DFT (PBEsol) gives the band of the Hf-Cl stretch of Cl bonded to Hf (mixed with the torsion of OH bonded to Si; one mode per cell) at the reacting site before the step O-H* + O-HfCl3* → (O)2HfCl2* + HCl (earlier: HfCl4 binds at O-H and loses Cl as HCl) on a-SiO2 surface at a coverage of 4.1 OH/nm² (computational cell 1.5 nm² in area) (remark: such values missed their lab check in r2SCAN+rVV10; one small patch, and a learned potential made the glass; less sure, as it couples to atoms that were held) a harmonic wavenumber of 392 cm-1. rev-vdW-DF2//r2SCAN+rVV10 predicts that aniline adsorbed on (0001) face of 4H-SiC with a single hydrogen atom on every outermost silicon (0.98 nm² of surface per supercell) (remark: not checked against measurements; on the hexagonally stacked one of this polytype's two terraces) has a molecular adsorption energy (negative if bound) of -0.43 eV. ωB97M-V//ωB97X-D3(BJ) gives the gas-phase silylation RhCp(CO)2 + SiH4 → Rh(SiH3)(CO)2 + CpH a Eckart tunneling factor at the highest transition state (100 °C) of 1.5, a Eckart tunneling factor at the highest transition state (200 °C) of 1.3, a Eckart tunneling factor at the highest transition state (300 °C) of 1.2 and a Eckart tunneling factor at the highest transition state (400 °C) of 1.1. r2SCAN+rVV10 predicts that hexafluorobutadiene adsorbed on bare InP(110) (intact molecule, surface coverage 0.68 nm^-2) has a deformation energy of the surface of 1.01 eV, a deformation energy of the adsorbate of 4.15 eV, an interaction energy of the deformed adsorbate and surface of -6.42 eV and a nonlocal dispersion term of the adsorption energy of -0.40 eV. transition-state theory on HSE06-D3(BJ)//r2SCAN+rVV10 predicts that the reaction O-H* + Zr(NMe2)4 → O-Zr(NMe2)3* + HNMe2 (Zr(NMe2)4 = tetrakis(dimethylamido)zirconium) at a full inhibitor layer of (dimethylamino)trimethylsilane (bound by SiMe3(NMe2) + H* → SiC3H9* + C2H7N; 3.0 per nm²) on hydroxylated monoclinic ZrO2(-111), with 4.5 bridging OH per nm² (1.33 nm² cell, gas at 10 Pa) (remark: not checked against measurements; a higher saddle may lie on the way; no saddle was found; the products lie above the transition state; with estimated vibrations) has a log10 of the net rate per site in s⁻¹, ignoring competing reactions (150 °C) of -42.4, a log10 of the net rate per site in s⁻¹, ignoring competing reactions (250 °C) of -35.7 and a log10 of the net rate per site in s⁻¹, ignoring competing reactions (350 °C) of -31.1. harmonic transition-state theory on rev-vdW-DF2 predicts that the reaction Nb(CH3O)2* → Nb(CH3O)* + CH3O* on Si-terminated NbSi2(10-12) (remark: this method missed its lab check on barriers; the saddle has no imaginary mode on a rigid slab) has a log10 of the forward rate constant in s⁻¹ (200 °C) of 11.5, a log10 of the forward rate constant in s⁻¹ (300 °C) of 11.7, a log10 of the forward rate constant in s⁻¹ (400 °C) of 11.9 and a log10 of the backward rate constant in s⁻¹ (300 °C, per site at unit coverages) of 8.8. r2SCAN meta-GGA predicts that one C atom captured by the Ta monovacancy in hexagonal tantalum mononitride (P-6m2, #187) (C coordinated to 1 N, host N in off-lattice positions) (remark: not checked against measurements) has a binding energy of interstitial C to the vacancy (positive if they attract, without zero-point energy) of 2.91 eV and a binding energy of interstitial C to the vacancy (positive if they attract, with zero-point energy) of 2.94 eV. optB88-vdW//rev-vdW-DF2 predicts that the reaction Mo((CH3)3CN)2(N(CH3)2)2* → Mo((CH3)3CN)2(CH3NCH2)(N(CH3)2)* + H* on Mo(110) precovered with 9.1 NH per nm² (slab area 1.75 × 10⁻¹⁴ cm² per cell) (remark: the same calculation in rev-vdW-DF2 missed its lab check on clean surfaces' barriers; the layer rearranges into a higher form than its reference, and a lower one may exist; it binds differently on the clean surface) has an energy of the transition state less that on the clean surface, both relative to the gas of 3.96 eV. rev-vdW-DF2 on r2SCAN+rVV10 geometries gives single Fe atom on freestanding monolayer 1H-MoSe2 with an O_Se substitutional defect in the upper face (remark: the same calculation in r2SCAN+rVV10 missed its lab check) a binding energy (at its deepest site, against the free atom, positive if bound) of 1.83 eV, an energy relative to the free atom (at the transition state for passing through) of -1.00 eV, an energy relative to an adatom on the pristine sheet (at its deepest site) of 0.03 eV and an energy relative to an adatom on the pristine sheet (at the transition state for passing through) of 0.85 eV. rev-vdW-DF2 predicts that the dissociation of adsorbed CH3C(CH)CH3 into adsorbed CH3C(C)CH3 and H on Ir(111) (remark: this method missed its lab check) has an activation barrier from the adsorbed reactant of 0.02 eV. RPBE on r2SCAN geometries predicts that slip by 1/3[1-100] on (0001) in Ti (P63/mmc) (under 2% compressive biaxial strain in the plane) (remark: not checked against measurements) has a unstable stacking fault energy (relaxed only along the normal) of 379 mJ/m² and a fault energy after the whole slip (relaxed only along the normal) of 285 mJ/m². r2SCAN+rVV10 predicts that W_2 cluster on the clean ZrN(100) surface (most stable cluster geometry obtained, surface reaction not included) (remark: this method missed its lab check) has a binding energy per atom against isolated adatoms (positive if bound) of 0.98 eV, an energy to detach one atom as an isolated adatom of 1.96 eV, an energy per atom relative to the bulk metal of 3.29 eV and a binding energy per atom against free atoms (positive if bound) of 5.06 eV.